Q: What does vdW-DF-cx give for AsBaSr (No. 166)?
A: The crystallographic density Dx is 3.59 g cm⁻³, the decomposition energy ΔEd (compound minus competing phases) is 112 meV/atom and the density of states at the Fermi level is 0.58 per eV per atom.

Task: estimate the r²SCAN result for Ti3N4 (Pm-3m).
Answer: crystallographic density Dx 4.67 g cm⁻³, decomposition energy ΔEd (compound minus competing phases) 288 meV/atom, energy of cohesion 6.16 eV per atom and density of states at the Fermi level 0.34 per eV per atom

Task: estimate the r²SCAN result for La3Os (No. 62).
Answer: crystallographic density Dx 8.03 g cm⁻³, decomposition energy ΔEd (compound minus competing phases) 20 meV/atom, energy of cohesion 5.13 eV per atom and density of states at the Fermi level 1.12 per eV per atom

Task: estimate the r²SCAN result for Hf3La2Te2 (No. 139).
Answer: crystallographic density Dx 9.04 g cm⁻³, decomposition energy ΔEd (compound minus competing phases) 128 meV/atom, energy of cohesion 5.42 eV per atom and density of states at the Fermi level 0.60 per eV per atom

Q: What does r²SCAN+rVV10 give for Bi2La4O (No. 139)?
A: The crystallographic density Dx is 7.90 g cm⁻³, the decomposition energy ΔEd (compound minus competing phases) is 82 meV/atom, the energy of cohesion is 5.16 eV per atom and the density of states at the Fermi level is 0.64 per eV per atom.

Q: What does r²SCAN give for GaNaTe2 (No. 1) (non-spin-polarized)?
A: The crystallographic density Dx is 4.37 g cm⁻³ and the energy of cohesion is 2.77 eV per atom.

Q: What does r²SCAN give for Ti4WC4N (P63/mmc)?
A: The crystallographic density Dx is 7.27 g cm⁻³, the decomposition energy ΔEd (compound minus competing phases) is 13 meV/atom, the energy of cohesion is 7.23 eV per atom and the density of states at the Fermi level is 0.25 per eV per atom.

Task: estimate the GGA-PBEsol result for BaSrGeO4 (P212121).
Answer: crystallographic density Dx 5.57 g cm⁻³

Task: estimate the r²SCAN+D4 result for Al2Te3 (No. 14).
Answer: crystallographic density Dx 4.30 g cm⁻³ and decomposition energy ΔEd (compound minus competing phases) -21 meV/atom
As measured, Al2Te3 (phase not stated) has a density of 4.54 g/cm³.

Q: What does r²SCAN give for Ni5Sn4Zr4 (No. 215)?
A: The crystallographic density Dx is 8.05 g cm⁻³, the decomposition energy ΔEd (compound minus competing phases) is 59 meV/atom, the energy of cohesion is 5.18 eV per atom and the density of states at the Fermi level is 0.30 per eV per atom.

Task: estimate the r²SCAN result for NbO16Tl2V5 (No. 2).
Answer: crystallographic density Dx 4.63 g cm⁻³, decomposition energy ΔEd (compound minus competing phases) 22 meV/atom and energy of cohesion 5.69 eV per atom

Task: estimate the r²SCAN+rVV10 result for Na2Th2Ir5Si5 (P4/nmm).
Answer: crystallographic density Dx 10.08 g cm⁻³, decomposition energy ΔEd (compound minus competing phases) 13 meV/atom, energy of cohesion 6.43 eV per atom and density of states at the Fermi level 0.41 per eV per atom

Task: estimate the r²SCAN result for Ag2CsTe2 (No. 123) (non-spin-polarized).
Answer: crystallographic density Dx 6.17 g cm⁻³ and density of states at the Fermi level 0.303 per eV per atom

Q: What does r²SCAN give for BaHf6N9Rb (No. 149)?
A: The crystallographic density Dx is 9.32 g cm⁻³, the decomposition energy ΔEd (compound minus competing phases) is -17 meV/atom and the energy of cohesion is 6.65 eV per atom.

Task: estimate the r²SCAN+rVV10 result for Mo7SnTc2 (No. 129).
Answer: crystallographic density Dx 10.10 g cm⁻³, decomposition energy ΔEd (compound minus competing phases) 37 meV/atom, energy of cohesion 5.85 eV per atom and density of states at the Fermi level 0.62 per eV per atom

Q: What does r²SCAN give for Cu16InLa15O16S16 (No. 107)?
A: The crystallographic density Dx is 6.15 g cm⁻³, the decomposition energy ΔEd (compound minus competing phases) is 18 meV/atom and the energy of cohesion is 5.55 eV per atom.

Task: estimate the r²SCAN result for 6H-BaTcO3 (P63/mmc).
Answer: crystallographic density Dx 6.93 g cm⁻³, decomposition energy ΔEd (compound minus competing phases) -73 meV/atom and energy of cohesion 5.77 eV per atom

Q: What does r²SCAN give for La23O48Tc (No. 6)?
A: The crystallographic density Dx is 6.09 g cm⁻³, the decomposition energy ΔEd (compound minus competing phases) is 86 meV/atom and the energy of cohesion is 6.26 eV per atom.

Task: estimate the r²SCAN result for Ca5Pt3 (P63/mcm).
Answer: crystallographic density Dx 6.54 g cm⁻³, decomposition energy ΔEd (compound minus competing phases) 21 meV/atom, energy of cohesion 4.29 eV per atom and density of states at the Fermi level 0.27 per eV per atom

Task: estimate the r²SCAN result for O6PbZr2 (No. 61).
Answer: crystallographic density Dx 7.30 g cm⁻³, decomposition energy ΔEd (compound minus competing phases) 26 meV/atom and energy of cohesion 6.26 eV per atom

Task: estimate the r²SCAN result for BiO6Re2 (No. 15).
Answer: crystallographic density Dx 10.27 g cm⁻³, decomposition energy ΔEd (compound minus competing phases) -22 meV/atom and density of states at the Fermi level 0.25 per eV per atom

Task: estimate the r²SCAN result for PdSnTe (No. 198).
Answer: crystallographic density Dx 8.25 g cm⁻³, decomposition energy ΔEd (compound minus competing phases) 29 meV/atom, energy of cohesion 3.61 eV per atom and density of states at the Fermi level 0.25 per eV per atom

Q: What does r²SCAN give for Zr6CN (P-31c)?
A: The crystallographic density Dx is 6.36 g cm⁻³, the decomposition energy ΔEd (compound minus competing phases) is 67 meV/atom, the energy of cohesion is 6.56 eV per atom and the density of states at the Fermi level is 0.80 per eV per atom.

Task: estimate the r²SCAN0 result for Al7FMnNb8O31 (No. 6).
Answer: crystallographic density Dx 4.41 g cm⁻³

Q: What does r²SCAN+rVV10 give for As2K2Pd (No. 63)?
A: The crystallographic density Dx is 4.06 g cm⁻³, the decomposition energy ΔEd (compound minus competing phases) is -69 meV/atom and the energy of cohesion is 3.10 eV per atom.

Q: What does r²SCAN give for Be2N3P (No. 36)?
A: The crystallographic density Dx is 3.23 g cm⁻³, the decomposition energy ΔEd (compound minus competing phases) is -164 meV/atom and the energy of cohesion is 5.39 eV per atom.

Task: estimate the r²SCAN result for O6Sc2Sr3 (No. 139).
Answer: crystallographic density Dx 4.51 g cm⁻³, decomposition energy ΔEd (compound minus competing phases) 35 meV/atom and energy of cohesion 6.14 eV per atom

Task: estimate the r²SCAN result for CoZr2PTe2 (R-3m).
Answer: crystallographic density Dx 6.99 g cm⁻³, decomposition energy ΔEd (compound minus competing phases) 150 meV/atom, energy of cohesion 4.95 eV per atom and density of states at the Fermi level 0.37 per eV per atom

Q: What does r²SCAN give for GeNaNbO5 (No. 14)?
A: The crystallographic density Dx is 4.33 g cm⁻³, the decomposition energy ΔEd (compound minus competing phases) is -8 meV/atom and the energy of cohesion is 5.60 eV per atom.

Task: estimate the r²SCAN result for CuS8Sn4 (No. 216).
Answer: crystallographic density Dx 4.56 g cm⁻³, decomposition energy ΔEd (compound minus competing phases) 22 meV/atom, energy of cohesion 3.58 eV per atom and density of states at the Fermi level 0.23 per eV per atom

Q: What does r²SCAN give for Ge3Hf2Sc3 (No. 193)?
A: The crystallographic density Dx is 7.47 g cm⁻³, the decomposition energy ΔEd (compound minus competing phases) is 38 meV/atom, the energy of cohesion is 5.37 eV per atom and the density of states at the Fermi level is 0.68 per eV per atom.

Q: What does r²SCAN+rVV10 give for Be4O7SnSr (No. 216)?
A: The crystallographic density Dx is 4.96 g cm⁻³, the decomposition energy ΔEd (compound minus competing phases) is 6 meV/atom and the energy of cohesion is 6.02 eV per atom.